DFT results

## SrMgPd2Si2 (strontium magnesium palladium silicide) (P-3m1, no. 164)
HSE12 results
DOS within ~0.2 eV of E_F: 0.276 states/eV per atom

## Sr2AuCuP2 (strontium gold copper phosphide) (P-6m2, no. 187), in the unit cell of Sr2NiCuP2
DFT-r2SCAN results
DOS within ~0.2 eV of E_F: 0.253 states/eV per atom

## Au-Pb-Bi compound AuPbBi (P3m1, no. 156)
DFT-PBEsol results
DOS within ~0.2 eV of E_F: 0.458 states/eV per atom
average Fermi velocity: 9.482 10⁵ m/s

## Pt-Pb compound Pt2Pb3 (P-3m1, no. 164), in the unit cell of Pt2In3
DFT (LDA) results
DOS within ~0.2 eV of E_F: 0.421 states/eV per atom

## PtCuF4 (Immm)
DFT-HSE06 results
DOS within ~0.2 eV of E_F: 0.144 states/eV per atom
spin polarization near the Fermi level: -69.63 %

## Mn-Fe-Ni compound MnFe4Ni3 (Pmm2, no. 25)
TASK results
DOS within ~0.2 eV of E_F: 0.752 states/eV per atom
spin polarization near the Fermi level: -66.06 %
largest local magnetic moment (spin contribution): 3.487 μ_B

## Hf-Cu-Cd compound HfCuCd (P-62m, no. 189)
v2-sregTM results
DOS within ~0.2 eV of E_F: 0.700 states/eV per atom

## Ru-Rh-Al compound Ru2RhAl4 (R-3m, no. 166)
optB86b-vdW results
DOS within ~0.2 eV of E_F: 0.420 states/eV per atom